[r2SCAN+D3(BJ)-ATM] monoclinic Na₂ScSbS₄ (space group P2/m): formation energy per atom = -1.46 eV/atom
[WC] rhombohedral MnSc₂O (space group R3m) (remark: doubtful: it includes the strain energy of another functional's geometry): formation energy per atom = -1.36 eV/atom
[DFT-PBEsol] Cd2Ga2O5 (space group R3m): formation energy per atom = -1.41 eV/atom
[DFT (LDA)] monoclinic CaZrGeO₅ (space group C2/c) (remark: doubtful: it includes the strain energy of another functional's geometry): formation energy per atom = -3.06 eV/atom
[WC] tetragonal HfZrRu₂Sn₂ (space group P-4m2) (remark: doubtful: it includes the strain energy of another functional's geometry): formation energy per atom = -0.34 eV/atom
[r2SCAN+rVV10] monoclinic Hf₄SSe₅Te₂ (space group Pm): formation energy per atom = -1.25 eV/atom
[PET-OMAD-S (machine-learned potential)] La2YAlN (space group P4/mmm): formation energy per atom = -0.77 eV/atom
[PET-OMat-S (machine-learned potential)] PdPtS2 (space group Pmmm): formation energy per atom = -0.42 eV/atom